First-principles data

1. MgZnO2 (Pmc2₁) with Al replacing 3.12% of the Mg atoms, a dopant density of 6.6×10²⁰ cm⁻³, ordered alloy supercell, periodic charge-neutral doping, pristine r2SCAN lattice constants: DFT-r2SCAN (remark: the same calculation in HSE06 missed its lab check) spin-orbit-induced relative change in m*_opt of the undoped host at equivalent rigid-band electron doping 0.0 %
2. C diffusion along the Σ17 (410)[001] symmetric tilt grain boundary in fcc Ag: DFT-r2SCAN (remark: this method missed its lab check) C interstitial migration barrier along [001] 0.35 eV, C interstitial migration barrier along [1-40] 0.96 eV
3. α-cristobalite SiO2(101) with a single-silanol density of 4.9 nm⁻², band of the Si-O stretch of O bonded to Ga and Si (mixed with the Ga-O stretch of O bonded to Ga and Si; one mode per cell) at the reacting site before the step Ga-O-H* + HfCl4 → Ga-O-HfCl3* + HCl (earlier: GaMe3 binds at O-H and loses Me as CH4, then H2O replaces the grafted group's Me with OH, releasing CH4 (twice)), 1.6 nm² surface cell: r2SCAN+rVV10 (remark: such values missed their lab check in r2SCAN+rVV10) vibrational frequency in the harmonic approximation 1065 cm^-1, harmonic wavenumber with deuterium substituted for hydrogen 1069 cm^-1
4. 4H-SiC in P63mc, As on Si's site next to vanadium (V, which isn't a vacancy) on Si's site, 4H polytype, charge 0, spin 1, on the hexagonal site of Si and the quasi-cubic site of Si, about Cs symmetry, nucleus: V with 4 C at 2.01 to 2.07 Å, part of the defect and with the most spin: r2SCAN on HSE06 geometries (remark: transition-metal guests' couplings missed their lab check; the orbital term is left out, and may be large) A_iso(⁵¹V) -20.9 MHz, vanadium-51 axial hyperfine parameter b (with A∥ = a + 2b) 14.0 MHz